CoFe2O2F4 (space group P42/mnm)
functional: r2SCAN+U
enthalpy of formation: -2.16 eV atom⁻¹

tetragonal Dy1 H1 O2 (space group P-42_1m, #113)
functional: r²SCAN
enthalpy of formation: -2.89 eV atom⁻¹

hexagonal Br1 C6 Li1 (space group P-6, #174)
functional: r2SCAN+rVV10
enthalpy of formation: -0.39 eV atom⁻¹

tetragonal Sc1 Si2 Yb2 (space group P4/mbm, #127)
functional: r²SCAN
enthalpy of formation: -0.69 eV atom⁻¹

Rb2Sr3O4 (space group P-3m1)
functional: r2SCAN+U
enthalpy of formation: -2.35 eV atom⁻¹

orthorhombic Cl7 Co2 Cs3 O4 (space group Amm2, #38)
functional: r2SCAN+U+rVV10
enthalpy of formation: -1.29 eV atom⁻¹

tetragonal B4 Cs1 Ir4 (space group P4_2/n, #86)
functional: r²SCAN
enthalpy of formation: -0.07 eV atom⁻¹

Rb2O (space group R-3m)
functional: r2SCAN+rVV10
enthalpy of formation: -1.07 eV atom⁻¹
expt.: Rb2O (Fm-3m): formation enthalpy = -78.9 kcal/mol, or -1.14 eV/atom (marked doubtful in source)

SrBeSi2N4 (space group P-62c)
functional: GGA-PBE
enthalpy of formation: -1.22 eV atom⁻¹

monoclinic Cs1 Cu2 Se4 V1 (space group P2_1, #4)
functional: r²SCAN
enthalpy of formation: -0.82 eV atom⁻¹

orthorhombic In1 Ni2 Y2 (space group Cmmm, #65)
functional: GGA-PBE
enthalpy of formation: -0.54 eV atom⁻¹

tetragonal Ba1 Na2 Sn1 Te4 (space group I-42m, #121)
functional: r²SCAN
enthalpy of formation: -1.06 eV atom⁻¹